When an O atom (bonded to 2 In and 1 Ga; 3.22 Å from the defect) at interstitial H (charge -1; as H on metal; nearest metals Ga at 1.6 Å, Zn at 2.0 Å, Ga at 2.7 Å, Ga at 2.8 Å and Zn at 3.0 Å) in amorphous InGaZnO4 (cooled at 3 K/ps) is calculated with r²SCAN (remark: such values missed their lab check; a learned potential made the glass; usually not the lowest form at this charge), the quadrupole coupling C_Q of ¹⁷O is 4.85 MHz and the field-gradient asymmetry η is 0.38.

When an O vacancy holding one H (charge 0; as H on metal; the missing O was bonded to 2 Ga and 1 Zn; nearest metals Zn at 2.1 Å, In at 2.1 Å, In at 2.5 Å, Ga at 3.2 Å and Ga at 3.6 Å) in In-Ga-Zn oxide (amorphous, 2:3:1 metal atomic ratio) is calculated with r²SCAN (remark: not checked against measurements; a learned potential made the glass; this form is never the stable one in HSE06), the standard deviation of the whole ESR pattern from In, Ga and H hyperfine splittings is 589.2 mT, the standard deviation of the whole ESR pattern from In, Ga and H hyperfine splittings (without the nucleus that adds most) is 15.1 mT and the participation ratio of the spin (as a share of a cell of about 170 atoms) is 0.029.

When the reaction O-Hf(MeCp)2(OMe)* + H2S → O-Hf(MeCp)2(SH)* + MeOH (co-reactant's ligand exchange; following O-H* + Hf(MeCp)2Me(OMe) → O-Hf(MeCp)2(OMe)* + CH4; the grafted Hf is bonded to one O of the surface) on α-cristobalite SiO2(101) surface with a single-silanol density of 4.9 nm⁻² (A = 1.63 nm² per surface cell) is calculated with rev-vdW-DF2//r²SCAN+rVV10 (remark: not checked against measurements), the adsorption energy before reaction (negative if bound) is -0.43 eV, the reaction energy (from the separated reactants to the separated products) is 0.20 eV, the reaction energy (from the separated reactants to the separated products, at the best site found) is 0.14 eV, the reaction energy (from the separated reactants to the adsorbed products, before desorption) is -0.37 eV and the desorption energy of the gaseous product is 0.57 eV.

We ran ωB97M-V/SMD//B3LYP-D4 with 12 explicit outer waters on the aqueous equilibrium [MoO4]²⁻ + C2H4O2 ⇌ [MoO3(C2H3O2)(OH)]²⁻ (ligand, in any protonation state: acetate) (remark: not checked against measurements, and ωB97M-V/SMD's mean absolute error on binding constants is 1.8 log units; a species often fell apart among outer waters) and found that its log10 of the equilibrium constant at 25 °C is -1.4 and its standard Gibbs energy of reaction at 25 °C is 7.9 kJ/mol.